Calculated properties

gillardite (H6Cu3NiO6Cl2), neutral O interstitial (O(i)), 36-atom cell by r2SCAN+rVV10 => net spin magnetisation per cell 10 μ_B, maximum site-projected spin moment 1.706 μ_B
ordered In0.25Al0.75As0.75Sb0.25 (No. 160) by PET-OMAD-S (machine-learned potential) => Voigt–Reuss–Hill shear modulus 28.78 GPa, Young's modulus (Voigt–Reuss–Hill average) 74.10 GPa, C11 100.4 GPa, C12 38.35 GPa, C13 32.97 GPa, C33 113.7 GPa
BaCu2Sb2Se6 (P-1), neutral Se vacancy (next to 1 Cu and 2 Sb), 33-atom cell by HSE => computed largest energy gap near the Fermi level 1.142 eV, computed energy gap between occupied and unoccupied states 1.142 eV
cesium potassium antimonide CsKSb3 (No. 69), neutral vacancy on the K sublattice (V(K)), 30-atom cell, from the pure elements by rVV10 (remark: doubtful: it includes the strain energy of another functional's geometry) => energy of formation 1.96 eV